{"formula": "hexagonal ScGaO₃", "sg": "P6₃cm", "xc": "a switching path (energies and Berry phases in r²SCAN+rVV10)", "intrinsic coercive field [MV/cm]": 7.6}
{"formula": "monoclinic NaMgScWO₆", "sg": "P2₁", "xc": "a switching path (energies and Berry phases in r²SCAN)", "intrinsic coercive field [MV/cm]": 55.5}
{"formula": "monoclinic K₃GdI₆", "sg": "C2", "xc": "a switching path (energies and Berry phases in r²SCAN+rVV10)", "intrinsic coercive field [MV/cm]": 207.7}
{"formula": "orthorhombic Y₃GaO₆", "sg": "Cmc2₁", "xc": "a switching path (energies and Berry phases in r²SCAN+rVV10)", "intrinsic coercive field [MV/cm]": 192.0}